We ran r2SCAN+rVV10 on wurtzite beryllium selenide and found that its formation energy is -0.94 eV/atom. We ran DFT (r2SCAN) on D023 Pd3Tl and found that its formation energy is -0.25 eV/atom.